First-principles data

With PBE, we obtain for La1 O3 Y1 (P3m1, no. 156) an E_f of -3.47 eV atom⁻¹.

With PBE, we obtain for AuCu3-type ScIn3 (Pm-3m) an incompressibility of 56 GPa.

With r2SCAN+D3(BJ)-ATM, we obtain for VW2NbS8 (Pmm2) (-1.6% biaxial strain in the (010) plane) an electronic DOS in a window of about ±0.4 eV centered on the Fermi energy of 0.178 states/eV per atom, a spin polarisation in the vicinity of the Fermi level of -28.44 % and a highest spin magnetic moment among all atomic sites of 1.000 μB.

With PBE, we obtain for Br3 I3 K2 Te1 (R3m, no. 160) a mean atomic volume of 42.9 Å^3/atom.